alpha-aluminum(III) oxide [R-3c, No. 167], substitutional C impurity at the Al site, charge +3, spin 1, about C1 symmetry, nucleus: Al with 6 O at 1.83 to 1.99 Å, 1.85 Å from the atom with the most spin by r2SCAN on HSE06 geometries (remark: the sign means little, as η is near 1) -> ²⁷Al C_Q -2.73 MHz